Simulation summary

[PBE] Ru2Ir2Cu3Al7 (P4mm), +2.4% biaxial strain in the (100) plane: electronic DOS in a window of about ±0.4 eV centered on the Fermi energy = 0.292 states/eV per atom, average in-plane stress (tensile positive) = 6.235 GPa
[PBEsol] VS2, sheet (remark: doubtful): electronic DOS in a window of about ±0.2 eV centered on the Fermi energy = 0.666 states/eV per atom